With harmonic free energies on RPBE//rev-vdW-DF2, we obtain for a layer of adsorbed N atoms on Si-terminated ZrSi<sub>2</sub>(021) (c < a < b setting) (slab cell with a surface area of 0.92 nm²) (remark: not checked against measurements; rough, and ignores reactions) a θ<sub>eq</sub> at 200 °C and 10 Pa N<sub>2</sub> of 1.1 per nm², a θ<sub>eq</sub> at 300 °C and 10 Pa N<sub>2</sub> of 1.1 per nm² and a θ<sub>eq</sub> at 400 °C and 10 Pa N<sub>2</sub> of 0.0 per nm².